Computed values

Q: What does r2SCAN+rVV10 give for PuCa2Cs3Cl9 (P-3m1)?
A: The NN Ca–Cl separation is 2.68 Å, the NN Pu–Cl separation is 2.80 Å and the NN Cs–Cl separation is 3.83 Å.

Q: What does r2SCAN+rVV10 give for K3La3CeSe8 (R-3m)?
A: The NN Ce–Se separation is 2.87 Å, the NN La–Se separation is 3.01 Å and the NN K–Se separation is 3.32 Å.